We ran a mean-field microkinetic model on rev-vdW-DF2 (worse than guessing on published processes) on thermal atomic layer deposition of Ir on Ir(211) using Ir(CH₂CHCH₂)(CO)₃, O₂ and H₂, pulsed in that order (doses: 10 Pa for 2 s then 100 Pa for 10 s then 100 Pa for 10 s, with 5 s purges) (remark: this model missed its lab check; every site acts as a step edge in the model; the precursor already loosens a ligand as it lands; the model has no sink for the precursor's carbon, so any that stays limits growth; by-products leave only because the model's crowding weakens their binding; unlimited, CVD-like growth from an endless supply of gas, with solid C favoured) and found that its net GPC (Ir, 100 °C) is 58 atoms/nm², its net GPC (Ir, 200 °C) is 420 atoms/nm² and its net GPC (Ir, 300 °C) is 67 atoms/nm².